With DD-PBE0 on HSE06 geometries, we obtain for a F–La defect pair (F_{O}–La_{Al}) in α-Al₂O₃ (space group R3̄c) (charge 0, spin 1/2, about C1 symmetry, nucleus: Al with 5 O at 1.81 to 2.03 Å, with the most spin) (remark: this charge is never the stable one; the isotropic part lacks core polarization) a ²⁷Al isotropic hyperfine coupling constant of 686 MHz and a ²⁷Al anisotropic hyperfine constant b (A∥ = a + 2b) of 31.6 MHz.
Calculations on Ir on Al's site in wurtzite AlN (space group P63mc) (charge -1, spin 3/2, about C3v symmetry, nucleus: Al with 4 N at 1.85 to 1.90 Å, 3.2 Å from the atom with the most spin, mean of 3 alike) with HSE06 (remark: the isotropic part lacks core polarization) yield a ²⁷Al isotropic hyperfine coupling constant of 2.16 MHz and a ²⁷Al anisotropic hyperfine constant b (A∥ = a + 2b) of 0.45 MHz.